Computed values

crystal  system  functional  remark  dTS(Mo–F) of the bond cleaved in the reaction [angstrom]  lower bound on the imaginary frequency of the transition state [1/cm]  ZPE correction to the transition-state energy, relative to the separated reactants [eV]
Ru(0001), with a full layer of H in fcc hollows  reaction MoF6 → MoF5* + F*, 1.01 nm² cell  r2SCAN+rVV10  the saddle may be that of another motion  3.79  20  -0.03